{"formula": "ordered Hg0.5Zn0.5Se0.25Te0.75 (11-20) surface", "sg": "#156", "case": "10.9 Å film", "xc": "r2SCAN", "surface energy [J/m²]": 0.17}
{"formula": "LaNRh2Si2 (100) surface", "sg": "#139", "case": "8.0 Å film", "xc": "PET-OMat-S (machine-learned potential)", "surface energy [J/m²]": 1.61}
{"formula": "Br6Cs2HgPt (100) surface", "sg": "#139", "case": "11.7 Å film", "xc": "PET-OMat-S (machine-learned potential)", "surface energy [J/m²]": 0.08}
{"formula": "IrKS2 (11-20) surface", "sg": "#164", "case": "3.7 Å film", "xc": "PBEsol", "surface energy [J/m²]": 0.74}
{"formula": "Co4Rh3 (11-20) surface", "sg": "#160", "case": "3.9 Å film", "xc": "MACE-MPA-0 (machine-learned potential)", "surface energy [J/m²]": 2.28}
{"formula": "AgCu2Ni (11-20) surface", "sg": "#160", "case": "3.9 Å film", "xc": "EAM (force field)", "surface energy [J/m²]": 1.50}
{"formula": "GeTaV (010) surface", "sg": "#62", "case": "3.4 Å film", "xc": "HISS", "remark": "doubtful: it includes the strain energy of another functional's geometry", "surface energy [J/m²]": 2.78}
{"formula": "SbU (001) surface", "sg": "#225", "case": "15.2 Å film", "xc": "LDA", "surface energy [J/m²]": 0.97}
{"formula": "Ag8In2Sn (001) surface", "sg": "#12", "case": "12.7 Å film", "xc": "PET-MAD-S 1.6 (machine-learned potential)", "surface energy [J/m²]": 0.92}
{"formula": "hexagonal OZr (10-11) surface", "case": "5.2 Å film", "xc": "PBEsol", "surface energy [J/m²]": 1.72}
{"formula": "ClMoO5PRb (100) surface", "sg": "#129", "case": "9.7 Å film", "xc": "PBEsol", "surface energy [J/m²]": 0.42}
{"formula": "Ba3RuN3", "sg": "P63/m", "case": "(0001) surface, 8.2 Å film", "xc": "PBEsol", "surface energy [J/m²]": 0.57}
{"formula": "BeCs4P2 (11-20) surface", "sg": "#166", "case": "6.0 Å film", "xc": "r2SCAN+SOC", "remark": "doubtful: it includes the strain energy of another functional's geometry", "surface energy [J/m²]": 0.18}
{"formula": "Br6CaCsSb (11-20) surface", "sg": "#149", "case": "3.7 Å film", "xc": "HISS", "remark": "doubtful: it includes the strain energy of another functional's geometry", "surface energy [J/m²]": 0.17}
{"formula": "CaHfIr (100) surface", "sg": "#129", "case": "4.5 Å film", "xc": "PBEsol", "surface energy [J/m²]": 1.11}
{"formula": "TaMnGe", "sg": "P-62m", "case": "(10-10) surface, 16.7 Å film", "xc": "r2SCAN", "remark": "doubtful", "surface energy [J/m²]": 2.25}